Formula	Case	Method	Remark	Defect formation energy E^f for a mid-gap Fermi level [eV]	Most stable charge state with the Fermi level at midgap [e]
indium phosphide	interstitial Ti atom (Ti_i), each chemical potential set to the energy per atom of the pure element	rev-vdW-DF2 with HSE06 band edges	a lower state may be missing; not checked against measurements	1.25	2